Simulation summary

When Ge2N2O [Imm2] (+1.6% biaxial strain in the (001) plane, other dimensions held) is calculated with PBEsol, the E_strained − E_unstrained is 5.243 meV/atom and the average in-plane stress (tensile positive) is 3.823 GPa.
We ran LDA on ZnMnSe2 [P-4m2] (remark: not the ground state) and found that its total magnetic moment per atom is 1.24 μB/atom.
We ran r²SCAN on Cu3Al [Pmm2] and found that its DOS within ~0.2 eV of E_F is 0.267 states/eV per atom, its average electron speed at the Fermi level is 9.504 10⁵ m/s, its directionally averaged bare plasma frequency is 7.732 eV and its direction-averaged ρλ is 8.578 10⁻¹⁶ Ω m².
When Lu2N [P-3m1] (same cell size and shape as Y2N) is calculated with r2SCAN+rVV10, the DOS within ~0.2 eV of E_F is 0.908 states/eV per atom and the average electron speed at the Fermi level is 2.943 10⁵ m/s.
We ran HSE06 on Al3GaAs4 [Amm2] and found that its computed minimum direct energy gap is 1.983 eV. In the lab, Ga0.25Al0.75As (alloy, F-43m) shows a smallest direct gap of 2.42 eV (300 K, Schottky barrier photoresponse).
When ZnO (zinc(II) oxide) is calculated with r2SCAN-L, the computed energy band gap is 0.93 eV. In experiments on it, the band gap is 3.37 eV (wurtzite, bulk).
When Cu3La2Ge [Pmm2] is calculated with PET-MAD-S 1.6 (machine-learned potential), the lowest optical phonon frequency at Γ (imaginary shown as negative) is 66.88 cm⁻¹.
We ran GW (G0W0 from r2SCAN) on SnSi3O8 [Cmmm] (same cell size and shape as GeSi3O8) and found that its computed minimum direct energy gap is 7.657 eV.
When CoSbTe [P213] is calculated with ωB97X, the computed energy band gap is 4.73 eV.
We ran r2SCAN+SOC on BaSr2ZrAl2O9 [P-3m1] (-1% biaxial strain in the (0001) plane) and found that its DOS within ~0.4 eV of E_F is 0.615 states/eV per atom, its E_strained − E_unstrained is 2.412 meV/atom and its average in-plane stress (tensile positive) is -3.148 GPa.
When Lu2CN2O2 [P63/mmc] is calculated with HLE16, the electron effective mass is 1.29 m_e.
We ran PBEsol on Cd2Cu4SiGeS8 [Pm] and found that its electron effective mass is 0.14 m_e.
We ran PET-OMat-S (machine-learned potential) on Cu2MgSiTe4 [I-42m] (remark: without LO-TO splitting) and found that its top zone-centre optical mode is 347 cm⁻¹.
When HgMg3S4 [P-43m] is calculated with LMBJ, the electron effective mass is 0.30 m_e.
When CrB-type nickel monoboride is calculated with TM, the DOS within ~0.2 eV of E_F is 0.280 states/eV per atom and the average electron speed at the Fermi level is 4.655 10⁵ m/s.
We ran r²SCAN on La2Zn2AsP [C2/m] and found that its cell volume per atom is 21.7 Å³ per atom.